Compound, Case, Method, Lowest optical phonon at the zone centre (negative if imaginary) [cm⁻¹]
Cu3Au-type Cu3Pd, -0.8% biaxial strain in the (001) plane, MEAM (force field), 122.5